First-principles data

crystal	case	method	remark	(+5/+4) charge transition level above the VBM of Al0.25Ga0.75N [eV]
N on O's site near the interface of Al2O3 on Al0.25Ga0.75N(0001)	1.0 Å into the amorphous Al2O3 from interface 1, the Ga face, (0001), of Al0.25Ga0.75N against Al2O3, at a site bonded to 2 Al + 1 Ga	HISS	one site in one model; the glass itself may hold the carrier; the defect moves or rebonds away from this site; includes a wider rearrangement of the stack; not converged with the cell's size; the same calculation in HSE06 missed its lab check	0.17